According to HSE06, VS<sub>2</sub>I<sub>2</sub> (space group P-1) has a theoretical smallest valence-to-conduction band separation at the same k-point of 2.16 eV and a theoretical band-gap energy (incl. SOC) of 2.05 eV.
According to r2SCAN, Sc<sub>3</sub>Mg<sub>2</sub>Pd<sub>4</sub> (space group P-3m1) has a ρ × λ (worst axis) of 16.0 ×10⁻¹⁶ Ω m².